Calculated properties

H-covered Si(111) with one adatom bound to each topmost Si, etch step (*Si)GeH2Cl + HCl(g) → *SiH + GeH2Cl2(g) (HCl breaking the last Ge-Si back bond), 1.15 nm² supercell / transition-state theory on HSE06-D3(BJ)//r2SCAN+rVV10 with a CCSD(T) cluster correction (remark: r2SCAN+rVV10 missed its lab check on barriers) / common logarithm of the rate in s⁻¹ per empty site for crossing the barrier from the gas at 1 Torr and 25 °C -28.8 / common logarithm of the rate in s⁻¹ per empty site for crossing the barrier from the gas at 1 Torr and 250 °C -15.4 / common logarithm of the rate in s⁻¹ per empty site for crossing the barrier from the gas at 1 Torr and 600 °C -8.1 / log base 10 of the per-second reaction rate constant of the adsorbed species at 25 °C -23.0 / log base 10 of the per-second reaction rate constant of the adsorbed species at 250 °C -8.1